Relaxed structures from a DFT study of Pd on Ge's site at the 90° Shockley partial in Ge (Fd-3m)

They can include metastable forms and reference structures, such as a clean host or a free molecule. Learned potentials proposed many of the starting structures, and made any amorphous part.

The defect in the dipole's cell (Ge575Pd), relaxed in r2SCAN:
576
Lattice="19.6782 -19.7375 0.0104 21.9969 19.7375 -0.0297 0 0 16.0607" pbc="T T T"
Ge 20.522 -16.853 0.008
Ge 22.799 -16.016 0.008
Ge 15.767 -13.555 0.013
Ge 22.703 -13.558 0.006
Ge 18.075 -12.725 0.007
Ge 24.98 -12.692 0.005
Ge 11.019 -10.319 0.03
Ge 18.035 -10.26 0.007
Ge 24.951 -10.25 0.002
Ge 20.354 -9.443 0.005
Ge 20.378 -6.982 0.007
Ge 27.267 -6.994 -0.005
Ge 8.613 -6.152 0.008
Ge 15.732 -6.16 0.001
Ge 22.7 -6.16 0.003
Ge 29.573 -6.193 0.018
Ge 15.832 -3.688 0.001
Ge 22.799 -3.7 0.004
Ge 29.601 -3.749 0.029
Ge 3.83 -2.879 0.019
Ge 18.204 -2.878 0.001
Ge 25.128 -2.878 -0.004
Ge 18.516 -0.424 0.008
Ge 1.134 0.416 0.03
Ge 20.849 0.419 -0.011
Ge 7.674 2.917 -0.007
Ge 21.144 2.872 0
Ge 14.356 3.021 0.015
Ge 23.489 3.7 0.001
Ge 16.658 3.768 0.003
Ge 30.66 6.048 0.029
Ge 16.721 6.206 0.006
Ge 23.608 6.162 -0.001
Ge 33.02 6.888 0.026
Ge 19.027 7.009 -0.001
Ge 25.952 6.968 0.004
Ge 25.984 9.438 -0.002
Ge 12.16 9.461 -0.013
Ge 19.048 9.459 0.001
Ge 14.459 10.258 0.022
Ge 21.352 10.283 -0.006
Ge 28.319 10.252 0.011
Ge 21.316 12.741 -0.009
Ge 28.29 12.732 -0.005
Ge 16.72 13.51 -0.015
Ge 23.622 13.563 -0.011
Ge 23.525 16.023 -0.014
Ge 18.894 16.835 -0.012
Ge 3.498 -0.415 0.08
Ge 7.95 0.447 0.07
Ge 35.614 2.89 0.134
Ge 30.591 3.541 0.114
Ge 14.432 12.693 0.057
Ge 31.903 -2.969 0.157
Ge 13.923 0.642 0.273
Ge 32.441 -0.623 0.706
Ge 11.602 0.649 1.303
Ge 34.771 -0.623 1.721
Ge 11.041 3.003 1.841
Ge 12.197 -6.09 1.944
Ge 12.233 -3.58 1.875
Ge 24.328 0.405 1.94
Pd 34.096 3.5 1.936
Ge 8.72 7.069 1.938
Ge 17.084 -16.839 2.008
Ge 19.37 -16.009 2.019
Ge 19.248 -13.551 2.014
Ge 26.129 -13.525 1.997
Ge 14.526 -12.778 2.011
Ge 21.548 -12.728 2.013
Ge 14.524 -10.281 2.007
Ge 21.508 -10.272 2.01
Ge 28.379 -10.246 1.982
Ge 9.839 -9.451 2.026
Ge 16.858 -9.451 2.017
Ge 30.692 -9.491 2.003
Ge 23.809 -9.44 2.012
Ge 30.683 -7.071 2.01
Ge 16.882 -6.973 2.02
Ge 23.83 -6.99 2.011
Ge 9.845 -6.935 2.011
Ge 19.225 -6.163 2.017
Ge 26.137 -6.176 2.004
Ge 5.034 -3.692 2.033
Ge 19.326 -3.696 2.021
Ge 26.218 -3.727 2.007
Ge 35.216 -3.009 2.006
Ge 21.673 -2.872 2.01
Ge 28.524 -2.931 2.043
Ge 7.356 -2.832 2.042
Ge 14.675 -2.818 1.987
Ge 28.765 -0.48 1.967
Ge 21.959 -0.417 1.991
Ge 17.488 0.424 2.039
Ge 39.384 0.429 1.984
Ge 4.271 2.887 2.012
Ge 17.714 2.883 2.015
Ge 24.642 2.859 1.996
Ge 27.032 3.633 1.994
Ge 20.035 3.707 2.011
Ge 6.514 3.77 1.979
Ge 13.27 3.898 1.997
Ge 34.254 5.954 1.996
Ge 27.128 6.117 1.999
Ge 20.145 6.165 2.007
Ge 13.3 6.305 2.01
Ge 29.494 6.905 2.039
Ge 15.609 7.038 2.014
Ge 22.466 6.994 2.006
Ge 29.508 9.411 2.015
Ge 15.612 9.467 2.026
Ge 22.5 9.457 2.004
Ge 17.905 10.283 2.009
Ge 24.823 10.277 2.003
Ge 17.865 12.729 2.007
Ge 24.796 12.744 2
Ge 20.153 13.556 2.001
Ge 27.117 13.576 2.002
Ge 20.054 16.009 1.991
Ge 22.333 16.847 1.991
Ge 22.025 19.31 2.001
Ge 32.97 -6.273 2.1
Ge 15.175 -0.383 2.085
Ge 4.672 0.433 2.087
Ge 32.949 -3.848 2.158
Ge 7.085 -0.358 2.196
Ge 31.762 2.72 2.162
Ge 31.016 0.364 2.426
Ge 11.74 -0.358 3.605
Ge 35.754 0.386 3.79
Ge 35.498 2.887 3.815
Ge 11.127 -2.769 3.91
Ge 38.168 -0.426 3.922
Ge 27.633 0.371 3.945
Ge 9.888 3.854 3.863
Ge 9.874 6.278 3.922
Ge 20.528 -16.848 4.028
Ge 22.804 -16.008 4.031
Ge 15.75 -13.577 4.006
Ge 22.698 -13.557 4.022
Ge 18.063 -12.744 4.022
Ge 24.984 -12.727 4.016
Ge 11.014 -10.328 4.015
Ge 18.031 -10.278 4.019
Ge 24.942 -10.283 4.015
Ge 20.35 -9.457 4.019
Ge 27.234 -9.465 3.999
Ge 13.338 -9.44 4.004
Ge 20.378 -6.996 4.019
Ge 27.233 -7.038 4.01
Ge 13.352 -6.929 3.985
Ge 29.543 -6.306 4.015
Ge 22.695 -6.166 4.018
Ge 8.682 -6.066 4.03
Ge 15.714 -6.133 4.026
Ge 29.562 -3.9 4.027
Ge 36.331 -3.766 4.036
Ge 22.793 -3.71 4.015
Ge 15.786 -3.648 4.034
Ge 8.67 -3.54 4.023
Ge 3.801 -2.889 4.031
Ge 18.18 -2.863 4.03
Ge 25.112 -2.889 4.011
Ge 3.478 -0.424 4.036
Ge 25.328 -0.433 3.991
Ge 1.154 0.426 4.009
Ge 20.866 0.416 4.036
Ge 14.293 2.91 3.981
Ge 21.156 2.873 4.017
Ge 7.623 3.016 4.013
Ge 16.604 3.713 4.018
Ge 23.503 3.697 4.007
Ge 37.827 3.688 3.97
Ge 16.699 6.169 4.02
Ge 23.62 6.165 4.008
Ge 33.012 6.876 3.975
Ge 19.009 6.986 4.014
Ge 25.967 6.974 4.002
Ge 12.162 7.073 4.014
Ge 19.037 9.439 4.012
Ge 12.154 9.493 4.021
Ge 26.002 9.454 4.005
Ge 14.466 10.249 4.041
Ge 21.341 10.271 4.012
Ge 28.342 10.286 4.012
Ge 21.306 12.729 4.009
Ge 28.337 12.784 4.005
Ge 16.719 13.528 4.025
Ge 23.609 13.552 4.006
Ge 23.504 16.01 3.999
Ge 18.897 16.853 3.993
Ge 18.495 -0.408 4.088
Ge 14.032 0.446 4.064
Ge 28.108 2.804 4.059
Ge 30.531 3.524 4.118
Ge 30.648 6.036 4.069
Ge 14.448 12.674 4.074
Ge 31.793 -3.003 4.181
Ge 8.05 0.626 4.299
Ge 31.214 -0.651 4.711
Ge 10.36 0.638 5.341
Ge 28.901 -0.647 5.753
Ge 34.886 -0.411 5.933
Ge 39.349 0.411 5.932
Ge 10.925 2.981 5.869
Ge 34.292 3.668 5.936
Ge 17.028 -16.862 6.022
Ge 19.332 -16.025 6.03
Ge 19.233 -13.565 6.032
Ge 26.128 -13.509 6.039
Ge 14.555 -12.751 6.013
Ge 21.536 -12.742 6.032
Ge 14.53 -10.271 6.01
Ge 21.496 -10.284 6.03
Ge 28.388 -10.255 6.001
Ge 9.841 -9.466 6.032
Ge 23.799 -9.458 6.023
Ge 30.688 -9.457 6.037
Ge 16.861 -9.449 6.023
Ge 9.846 -6.952 6.029
Ge 16.891 -6.979 6.022
Ge 23.815 -7.01 6.026
Ge 30.682 -7.034 6.046
Ge 19.231 -6.167 6.025
Ge 26.12 -6.206 6.019
Ge 12.191 -6.099 6.009
Ge 26.175 -3.77 6.022
Ge 5.016 -3.714 6.027
Ge 19.337 -3.706 6.025
Ge 12.219 -3.591 5.983
Ge 28.477 -3.025 6.011
Ge 21.683 -2.875 6.025
Ge 35.168 -2.896 6.013
Ge 7.318 -2.828 6.019
Ge 21.974 -0.422 6.039
Ge 24.304 0.42 6.021
Ge 4.277 2.899 6.028
Ge 17.7 2.876 6.03
Ge 24.607 2.873 6.035
Ge 13.232 3.745 5.997
Ge 20.031 3.699 6.022
Ge 26.97 3.68 6.037
Ge 6.526 3.793 6.043
Ge 27.109 6.148 6.022
Ge 34.225 6.14 6.001
Ge 13.269 6.191 6.006
Ge 20.141 6.162 6.022
Ge 29.471 6.945 6.042
Ge 8.736 7.049 5.957
Ge 15.575 6.994 6.029
Ge 22.467 6.983 6.017
Ge 15.595 9.435 6.045
Ge 22.499 9.446 6.017
Ge 29.5 9.436 6.025
Ge 17.896 10.252 6.021
Ge 24.822 10.263 6.015
Ge 17.868 12.696 6.017
Ge 24.789 12.73 6.01
Ge 20.148 13.56 6.013
Ge 27.108 13.557 6.011
Ge 20.055 16.02 6.005
Ge 22.338 16.853 6.006
Ge 22.038 19.321 5.978
Ge 32.982 -6.258 6.087
Ge 32.954 -3.831 6.14
Ge 14.63 -2.817 6.067
Ge 6.805 -0.388 6.128
Ge 4.503 0.431 6.067
Ge 17.315 0.43 6.097
Ge 31.96 2.808 6.1
Ge 14.89 -0.347 6.203
Ge 32.596 0.397 6.42
Ge 10.228 -0.393 7.619
Ge 10.852 -2.807 7.916
Ge 27.94 0.343 7.856
Ge 36.037 0.388 7.919
Ge 9.893 3.841 7.91
Ge 20.508 -16.854 8.042
Ge 22.792 -16.017 8.043
Ge 15.736 -13.561 8.033
Ge 22.701 -13.558 8.039
Ge 18.056 -12.737 8.039
Ge 24.979 -12.692 8.037
Ge 11.011 -10.307 8.046
Ge 18.024 -10.269 8.037
Ge 24.951 -10.249 8.034
Ge 13.347 -9.462 8.021
Ge 20.345 -9.449 8.037
Ge 27.252 -9.431 8.01
Ge 13.378 -6.972 8
Ge 20.375 -6.986 8.038
Ge 27.27 -6.991 8.026
Ge 8.614 -6.155 8.038
Ge 15.73 -6.161 8.032
Ge 22.699 -6.162 8.035
Ge 29.577 -6.189 8.049
Ge 36.316 -3.777 8.003
Ge 8.531 -3.675 8.026
Ge 15.831 -3.691 8.033
Ge 22.802 -3.7 8.036
Ge 3.828 -2.879 8.05
Ge 18.202 -2.879 8.033
Ge 25.133 -2.877 8.028
Ge 18.515 -0.426 8.042
Ge 25.514 -0.432 7.962
Ge 38.341 -0.43 7.978
Ge 20.847 0.418 8.024
Ge 28.2 2.812 7.988
Ge 35.524 2.823 7.989
Ge 7.679 2.916 8.023
Ge 21.138 2.871 8.038
Ge 14.355 3.021 8.045
Ge 23.482 3.702 8.041
Ge 37.827 3.71 8.007
Ge 16.656 3.768 8.034
Ge 30.648 6.082 8.042
Ge 16.721 6.206 8.037
Ge 23.608 6.163 8.031
Ge 9.869 6.264 7.965
Ge 32.998 6.924 8.018
Ge 12.166 7.039 8.008
Ge 19.026 7.011 8.031
Ge 25.953 6.971 8.033
Ge 25.984 9.44 8.029
Ge 12.161 9.461 8.017
Ge 19.047 9.46 8.033
Ge 21.351 10.284 8.024
Ge 28.319 10.251 8.038
Ge 21.314 12.742 8.02
Ge 28.291 12.731 8.024
Ge 16.717 13.52 8.012
Ge 23.62 13.564 8.019
Ge 23.521 16.025 8.015
Ge 18.893 16.839 8.012
Ge 29.609 -3.744 8.057
Ge 3.494 -0.414 8.111
Ge 1.128 0.417 8.059
Ge 7.951 0.446 8.101
Ge 30.62 3.581 8.064
Ge 14.459 10.26 8.053
Ge 14.433 12.695 8.087
Ge 31.919 -2.978 8.183
Ge 13.923 0.642 8.304
Ge 32.477 -0.633 8.705
Ge 11.603 0.648 9.334
Ge 34.788 -0.616 9.755
Ge 12.233 -3.582 9.905
Ge 11.043 3.001 9.871
Ge 17.04 -16.853 10.042
Ge 19.339 -16.013 10.048
Ge 19.237 -13.555 10.045
Ge 26.131 -13.525 10.027
Ge 14.508 -12.8 10.046
Ge 21.541 -12.731 10.043
Ge 14.503 -10.302 10.039
Ge 21.506 -10.273 10.04
Ge 28.381 -10.246 10.013
Ge 16.842 -9.466 10.048
Ge 30.694 -9.49 10.033
Ge 23.809 -9.437 10.042
Ge 30.685 -7.071 10.041
Ge 23.835 -6.986 10.041
Ge 9.846 -6.936 10.042
Ge 19.219 -6.17 10.047
Ge 26.145 -6.167 10.035
Ge 12.198 -6.088 9.973
Ge 26.236 -3.713 10.037
Ge 35.219 -3.007 10.039
Ge 21.673 -2.874 10.041
Ge 14.675 -2.817 10.017
Ge 21.962 -0.419 10.022
Ge 28.804 -0.447 9.994
Ge 24.335 0.406 9.971
Ge 39.363 0.421 10.013
Ge 4.275 2.886 10.039
Ge 17.709 2.883 10.047
Ge 24.652 2.86 10.028
Ge 34.167 3.528 10.029
Ge 27.052 3.641 10.026
Ge 20.028 3.708 10.044
Ge 6.518 3.77 10.006
Ge 13.271 3.898 10.027
Ge 34.162 6.048 10.024
Ge 27.128 6.123 10.03
Ge 20.145 6.166 10.038
Ge 13.3 6.305 10.04
Ge 15.609 7.039 10.045
Ge 22.466 6.997 10.037
Ge 8.722 7.069 9.967
Ge 29.509 9.418 10.045
Ge 22.5 9.459 10.035
Ge 17.902 10.29 10.039
Ge 24.823 10.278 10.034
Ge 17.861 12.738 10.037
Ge 24.796 12.745 10.03
Ge 20.151 13.559 10.03
Ge 27.118 13.574 10.033
Ge 20.049 16.01 10.021
Ge 22.329 16.849 10.021
Ge 22.015 19.312 10.03
Ge 9.841 -9.447 10.057
Ge 16.875 -6.985 10.051
Ge 32.971 -6.271 10.133
Ge 5.034 -3.693 10.062
Ge 19.324 -3.702 10.051
Ge 28.548 -2.909 10.074
Ge 7.357 -2.835 10.072
Ge 15.174 -0.385 10.115
Ge 4.671 0.433 10.117
Ge 17.485 0.425 10.07
Ge 31.703 2.766 10.15
Ge 29.492 6.914 10.071
Ge 15.611 9.469 10.056
Ge 32.953 -3.846 10.194
Ge 7.086 -0.361 10.226
Ge 31.099 0.356 10.45
Ge 11.739 -0.358 11.637
Ge 11.128 -2.769 11.939
Ge 35.761 0.359 11.869
Ge 9.889 3.854 11.892
Ge 20.53 -16.849 12.047
Ge 22.699 -13.557 12.049
Ge 24.985 -12.725 12.044
Ge 24.944 -10.281 12.044
Ge 20.346 -9.459 12.048
Ge 27.236 -9.462 12.027
Ge 13.338 -9.435 12.04
Ge 20.377 -6.997 12.048
Ge 27.237 -7.035 12.04
Ge 13.352 -6.929 12.015
Ge 29.546 -6.301 12.045
Ge 22.697 -6.165 12.047
Ge 22.799 -3.707 12.043
Ge 25.121 -2.883 12.04
Ge 25.347 -0.426 12.018
Ge 38.175 -0.434 11.968
Ge 1.148 0.425 12.039
Ge 27.662 0.381 11.975
Ge 35.492 2.825 12.041
Ge 14.29 2.909 12.012
Ge 21.155 2.872 12.043
Ge 7.625 3.015 12.042
Ge 16.6 3.714 12.049
Ge 23.503 3.698 12.032
Ge 37.815 3.688 12.02
Ge 23.622 6.166 12.038
Ge 9.876 6.278 11.952
Ge 33 6.913 12.047
Ge 19.007 6.988 12.042
Ge 25.97 6.975 12.037
Ge 12.162 7.074 12.045
Ge 19.036 9.441 12.04
Ge 26.004 9.455 12.036
Ge 21.34 10.273 12.043
Ge 28.345 10.285 12.047
Ge 21.305 12.731 12.038
Ge 28.339 12.783 12.036
Ge 23.609 13.553 12.035
Ge 23.503 16.01 12.027
Ge 18.9 16.851 12.029
Ge 22.806 -16.008 12.052
Ge 15.731 -13.58 12.052
Ge 18.053 -12.75 12.052
Ge 11.01 -10.314 12.06
Ge 18.025 -10.282 12.05
Ge 8.684 -6.067 12.062
Ge 15.713 -6.132 12.056
Ge 29.571 -3.895 12.06
Ge 36.328 -3.756 12.079
Ge 15.786 -3.649 12.063
Ge 8.671 -3.542 12.054
Ge 3.8 -2.89 12.06
Ge 18.179 -2.863 12.059
Ge 3.476 -0.425 12.065
Ge 18.495 -0.409 12.116
Ge 14.031 0.446 12.093
Ge 20.866 0.417 12.064
Ge 28.162 2.813 12.076
Ge 30.644 6.074 12.116
Ge 16.698 6.169 12.05
Ge 12.155 9.494 12.052
Ge 14.467 10.252 12.072
Ge 14.448 12.676 12.108
Ge 16.716 13.535 12.058
Ge 31.799 -2.994 12.218
Ge 30.615 3.571 12.202
Ge 8.05 0.626 12.329
Ge 31.238 -0.64 12.761
Ge 10.359 0.639 13.371
Ge 28.912 -0.64 13.792
Ge 10.923 2.981 13.901
Ge 17.063 -16.863 14.035
Ge 14.532 -10.267 14.044
Ge 28.389 -10.254 14.031
Ge 26.122 -6.202 14.048
Ge 12.191 -6.097 14.038
Ge 12.219 -3.591 14.013
Ge 28.481 -3.02 14.04
Ge 7.318 -2.828 14.049
Ge 34.89 -0.417 14.009
Ge 24.309 0.42 14.045
Ge 39.351 0.409 13.975
Ge 24.618 2.873 14.049
Ge 13.231 3.745 14.028
Ge 20.031 3.7 14.049
Ge 13.269 6.191 14.037
Ge 20.142 6.163 14.049
Ge 8.736 7.05 13.986
Ge 22.467 6.984 14.047
Ge 22.5 9.447 14.046
Ge 17.896 10.252 14.05
Ge 24.823 10.263 14.045
Ge 17.869 12.696 14.047
Ge 24.79 12.73 14.039
Ge 20.148 13.56 14.046
Ge 27.109 13.557 14.042
Ge 20.058 16.019 14.04
Ge 22.341 16.851 14.038
Ge 22.04 19.318 14.013
Ge 19.355 -16.022 14.051
Ge 19.239 -13.562 14.059
Ge 26.128 -13.509 14.067
Ge 14.56 -12.747 14.065
Ge 21.541 -12.738 14.058
Ge 21.5 -10.281 14.058
Ge 9.843 -9.466 14.075
Ge 23.801 -9.455 14.051
Ge 30.689 -9.457 14.067
Ge 16.864 -9.446 14.056
Ge 9.847 -6.952 14.068
Ge 16.892 -6.976 14.051
Ge 23.818 -7.007 14.055
Ge 30.683 -7.033 14.077
Ge 32.981 -6.253 14.121
Ge 19.233 -6.165 14.054
Ge 26.179 -3.766 14.052
Ge 5.016 -3.714 14.057
Ge 19.339 -3.704 14.053
Ge 21.685 -2.873 14.052
Ge 35.17 -2.897 14.071
Ge 14.63 -2.817 14.096
Ge 21.977 -0.421 14.063
Ge 4.502 0.43 14.096
Ge 17.315 0.43 14.126
Ge 4.278 2.899 14.053
Ge 17.7 2.876 14.058
Ge 26.988 3.678 14.054
Ge 34.315 3.669 14.142
Ge 6.526 3.793 14.07
Ge 27.113 6.147 14.057
Ge 34.233 6.14 14.057
Ge 29.474 6.945 14.099
Ge 15.575 6.993 14.059
Ge 15.595 9.435 14.075
Ge 29.502 9.436 14.065
Ge 32.952 -3.826 14.182
Ge 6.804 -0.388 14.157
Ge 14.89 -0.347 14.233
Ge 31.976 2.817 14.222
Ge 32.605 0.401 14.488
Ge 10.228 -0.391 15.649
Ge 10.853 -2.807 15.946
Ge 27.924 0.341 15.892
Ge 9.89 3.842 15.94
Ge 27.251 -9.433 16.039
Ge 13.377 -6.967 16.03
Ge 36.322 -3.792 16.044
Ge 25.506 -0.435 15.989
Ge 38.34 -0.432 16.024
Ge 36.049 0.417 15.989
Ge 28.182 2.807 16.016
Ge 37.895 3.714 16.021
Ge 9.867 6.264 15.995
Ge 12.165 7.038 16.039
Ge 13.35 -9.461 16.056
Ge 8.53 -3.672 16.058
